Calculated properties

1. RuCuAl2 [Fm-3m]: r2SCAN B_0 178 GPa
2. Li17Sn2Ge [R-3m, #166]: r2SCAN B_0 22 GPa
3. Lu2MgGa2 [P4/mbm, #127]: r2SCAN B_0 72 GPa
4. Tl2HgBr4 [Fd-3m, #227]: r²SCAN+rVV10 B_0 23 GPa
5. WNiIr2 [Cmcm, #63]: r2SCAN B_0 325 GPa
6. Zr4C3O [Pm-3m]: r2SCAN B_0 234 GPa
7. orthorhombic lanthanum lutetium oxide: r2SCAN B_0 155 GPa
8. double perovskite barium calcium tungsten oxide [Fm-3m, #225]: PBE B_0 112 GPa